RbNaAg2Se2Te4 [C2]; PET-OMat-S (machine-learned potential) (remark: doubtful: the cell and its end members may not have kept one structure); mixing energy relative to RbAgSeTe2 and NaAgSeTe2 in the C2/c structure 9.240 meV per atom